At the DFT-r2SCAN level, MnSbO2I in P21/m (remark: not the ground state) shows a Hill shear modulus of 15.14 GPa, an E_VRH of 39.33 GPa, a maximum spin magnetic moment on a single atom of 4.277 μ_B, a ν_VRH of 0.298, a vL (polycrystal) of 3.210 km s⁻¹ and a polycrystalline shear wave velocity of 1.721 km s⁻¹.
According to PET-OMat-S (machine-learned potential), SnGeSi4 in Imm2 has a Hill shear modulus of 44.79 GPa, an E_VRH of 110.7 GPa, a ν_VRH of 0.236, a theoretical Vickers hardness (Hv, empirical model) of 6.764 GPa, a vL (polycrystal) of 5.983 km s⁻¹ and a polycrystalline shear wave velocity of 3.517 km s⁻¹.
At the PET-OMat-S (machine-learned potential) level, Ag2InAlSeS3 in P1 shows a Hill shear modulus of 16.78 GPa, an E_VRH of 45.60 GPa, a ν_VRH of 0.359, a vL (polycrystal) of 4.084 km s⁻¹, a polycrystalline shear wave velocity of 1.918 km s⁻¹ and an elastic-constant Debye temperature TD of 222.1 K.
According to DFT-PBEsol, CdO in Pm-3n has a Hill shear modulus of 13.59 GPa, an E_VRH of 38.70 GPa, a stiffness matrix element C11 of 118.7 GPa, a stiffness matrix element C12 of 67.83 GPa and a stiffness matrix element C44 of 8.68 GPa.
At the LC-ωPBE level, Tl2SBr6 in Fm-3m shows a Hill shear modulus of 8.56 GPa, an E_VRH of 21.59 GPa, a stiffness matrix element C11 of 23.89 GPa, a stiffness matrix element C12 of 10.72 GPa, a stiffness matrix element C44 of 10.20 GPa and a highest Γ-point phonon frequency of the simulation cell of 291.7 cm-1.
At the DFT-PBEsol level, Mg2Sn4Te2SSe3 in Cm shows a Hill shear modulus of 24.93 GPa, an E_VRH of 64.36 GPa, a ν_VRH of 0.291, a vL (polycrystal) of 3.876 km s⁻¹, a polycrystalline shear wave velocity of 2.104 km s⁻¹ and an elastic-constant Debye temperature TD of 236.7 K.
At the PET-OMat-S (machine-learned potential) level, Ga3BP3Bi in Amm2 shows a Hill shear modulus of 45.08 GPa, an E_VRH of 111.1 GPa, a ν_VRH of 0.232, a vL (polycrystal) of 5.006 km s⁻¹, a polycrystalline shear wave velocity of 2.957 km s⁻¹ and an elastic-constant Debye temperature TD of 353.5 K.
At the DFT-PBEsol level, Ru4NiPd3P4 in P-43m shows a Hill shear modulus of 92.21 GPa, an E_VRH of 244.9 GPa, a highest Γ-point phonon frequency of the simulation cell of 425.5 cm-1, a RuPdP–RuNiP mixing energy (F-43m endmembers as reference) of 11.57 meV atom⁻¹, a ν_VRH of 0.328 and a vL (polycrystal) of 6.285 km s⁻¹.
According to MEAM (force field), MnFe3 in Pm-3n has a Hill shear modulus of 78.22 GPa, an E_VRH of 199.5 GPa, a stiffness matrix element C11 of 287.9 GPa, a stiffness matrix element C12 of 78.14 GPa, a stiffness matrix element C44 of 64.17 GPa and a highest Γ-point phonon frequency of the simulation cell of 371.1 cm-1.
According to PET-MAD-S 1.6 (machine-learned potential), CaHP in Pnma has a Hill shear modulus of 31.67 GPa, an E_VRH of 77.93 GPa, a ν_VRH of 0.231, a vL (polycrystal) of 6.326 km s⁻¹, a polycrystalline shear wave velocity of 3.744 km s⁻¹ and an elastic-constant Debye temperature TD of 474.2 K.
According to PET-OMAD-S (machine-learned potential), SrCaRu4P4 in Cmmm has a Hill shear modulus of 64.48 GPa, an E_VRH of 152.8 GPa, a highest Γ-point phonon frequency of the simulation cell of 411.8 cm-1, a SrRu2P2–CaRu2P2 mixing energy (I4/mmm endmembers as reference) of 15.80 meV atom⁻¹, a ν_VRH of 0.185 and a vL (polycrystal) of 5.058 km s⁻¹.
At the SevenNet-l3i5 (machine-learned potential) level, Zr2CAs in P63/mmc shows a Hill shear modulus of 74.47 GPa, an E_VRH of 191.9 GPa, a stiffness matrix element C11 of 240.5 GPa, a stiffness matrix element C12 of 99.85 GPa, a stiffness matrix element C13 of 116.6 GPa and a stiffness matrix element C33 of 213.3 GPa.
At the PET-OMat-S (machine-learned potential) level, W8NbMo in P-1 shows a Hill shear modulus of 123.2 GPa, an E_VRH of 321.8 GPa, a highest Γ-point phonon frequency of the simulation cell of 263.8 cm-1, a W4Mo–W4Nb mixing energy (I4/m endmembers as reference) of -3.221 meV atom⁻¹, a ν_VRH of 0.306 and a vL (polycrystal) of 5.106 km s⁻¹.
According to vdW-DF, HfRuI2Br4 in C2/m has a Hill shear modulus of 5.21 GPa, an E_VRH of 13.42 GPa, a highest Γ-point phonon frequency of the simulation cell of 223.6 cm-1 and a ν_VRH of 0.287.
At the PET-OMAD-S (machine-learned potential) level, Ti2Nb2CN3 in P4mm shows a Hill shear modulus of 160.1 GPa, an E_VRH of 403.2 GPa, a stiffness matrix element C11 of 468.8 GPa, a stiffness matrix element C12 of 235.6 GPa, a stiffness matrix element C13 of 126.0 GPa and a stiffness matrix element C33 of 597.9 GPa.
At the DFT-PBEsol level, Cd7HgSe8 in P3m1 shows a Hill shear modulus of 14.81 GPa, an E_VRH of 40.56 GPa, a stiffness matrix element C11 of 72.81 GPa, a stiffness matrix element C12 of 44.51 GPa and a stiffness matrix element C13 of 37.30 GPa.